First-principles data

formula & space group & theory & result \\
\hline
TlGeBrF2 & P21/m & r²SCAN+rVV10 & average partial charge on thallium by Bader partitioning 0.82 e; average partial charge on germanium by Bader partitioning 1.33 e; average partial charge on bromine by Bader partitioning -0.61 e; average partial charge on fluorine by Bader partitioning -0.77 e \\
MnPdPtCu & F-43m & DFT (r2SCAN) & average partial charge on manganese by Bader partitioning 1.00 e; average partial charge on palladium by Bader partitioning -0.38 e; average partial charge on platinum by Bader partitioning -0.88 e; average partial charge on copper by Bader partitioning 0.26 e \\
BeLiB14 & Imma & DFT (r2SCAN) & average partial charge on lithium by Bader partitioning 0.91 e; average partial charge on beryllium by Bader partitioning 1.72 e; average partial charge on boron by Bader partitioning -0.19 e \\
Na2K4AsP & P-6m2 & r²SCAN+rVV10 & average partial charge on potassium by Bader partitioning 0.70 e; average partial charge on sodium by Bader partitioning 0.75 e; average partial charge on arsenic by Bader partitioning -2.14 e; average partial charge on phosphorus by Bader partitioning -2.15 e \\
MoWVTi & F-43m & DFT (r2SCAN) & average partial charge on titanium by Bader partitioning 1.16 e; average partial charge on vanadium by Bader partitioning 0.54 e; average partial charge on tungsten by Bader partitioning -1.00 e; average partial charge on molybdenum by Bader partitioning -0.70 e \\
Sr4As & Pm-3m & r²SCAN+rVV10 & average partial charge on strontium by Bader partitioning 0.56 e; average partial charge on arsenic by Bader partitioning -2.22 e \\
P2Te2S9 & Cc & r²SCAN+rVV10 & average partial charge on phosphorus by Bader partitioning 1.65 e; average partial charge on tellurium by Bader partitioning 1.22 e; average partial charge on sulfur by Bader partitioning -0.64 e \\
Al8Au4LaSi & P4mm & DFT (r2SCAN) & average partial charge on lanthanum by Bader partitioning 1.49 e; average partial charge on gold by Bader partitioning -3.50 e; average partial charge on aluminum by Bader partitioning 1.80 e; average partial charge on silicon by Bader partitioning -1.88 e \\
zinc-blende BePo & - & DFT (r2SCAN) & average partial charge on beryllium by Bader partitioning 1.47 e; average partial charge on polonium by Bader partitioning -1.47 e \\
RbTlSiTeSe2 & C2/m & r²SCAN+rVV10 & average partial charge on rubidium by Bader partitioning 0.82 e; average partial charge on thallium by Bader partitioning 0.55 e; average partial charge on silicon by Bader partitioning 1.68 e; average partial charge on tellurium by Bader partitioning -0.69 e; average partial charge on selenium by Bader partitioning -1.18 e \\
TaTiB3 & Cmcm & DFT (r2SCAN) & average partial charge on titanium by Bader partitioning 1.54 e; average partial charge on tantalum by Bader partitioning 1.12 e; average partial charge on boron by Bader partitioning -0.89 e \\
ScBaAs & P4/nmm & r²SCAN+rVV10 & average partial charge on barium by Bader partitioning 0.93 e; average partial charge on scandium by Bader partitioning 1.24 e; average partial charge on arsenic by Bader partitioning -2.17 e \\
Sn2CuMgLa & I-4m2 & DFT (r2SCAN) & average partial charge on lanthanum by Bader partitioning 1.46 e; average partial charge on magnesium by Bader partitioning 1.53 e; average partial charge on copper by Bader partitioning -0.37 e; average partial charge on tin by Bader partitioning -1.30 e \\
Zr2Pd2AlSb & I-42d & DFT (r2SCAN) & average partial charge on zirconium by Bader partitioning 1.66 e; average partial charge on palladium by Bader partitioning -1.97 e; average partial charge on aluminum by Bader partitioning 1.12 e; average partial charge on antimony by Bader partitioning -0.48 e \\
PuH2Cl6 & C2/c & r²SCAN+rVV10 & average partial charge on plutonium by Bader partitioning 2.24 e; average partial charge on hydrogen by Bader partitioning 0.35 e; average partial charge on chlorine by Bader partitioning -0.49 e \\
CeLuCu2O2Te2 & P4mm & DFT (r2SCAN) & average partial charge on cerium by Bader partitioning 1.96 e; average partial charge on lutetium by Bader partitioning 2.12 e; average partial charge on copper by Bader partitioning 0.24 e; average partial charge on oxygen by Bader partitioning -1.38 e; average partial charge on tellurium by Bader partitioning -0.89 e \\